When Pd on Si's site in 4H-SiC [P63mc] (4H polytype, charge +1, spin 1/2, on the hexagonal site of Si, about C3v symmetry, nucleus: Si with 4 C at 1.88 to 1.89 Å, 4.63 Å from the atom with the most spin, mean of 3 alike) is calculated with PBEsol on HSE06 geometries (remark: the isotropic part lacks core polarization), the ²⁹Si Fermi contact term is -3.51 MHz and the b(²⁹Si) (A∥ = a + 2b) is -0.70 MHz.
When Au on Si's site next to interstitial vanadium (V, which isn't a vacancy) in diamond cubic Si [Fd-3m] (charge +2, spin 1, about C2v symmetry, nucleus: Si with 4 Si at 2.34 to 2.35 Å, 4.8 Å from the atom with the most spin, mean of 2 alike) is calculated with PBEsol on HSE06 geometries (remark: the isotropic part lacks core polarization), the ²⁹Si Fermi contact term is -10.9 MHz and the b(²⁹Si) (A∥ = a + 2b) is -1.38 MHz.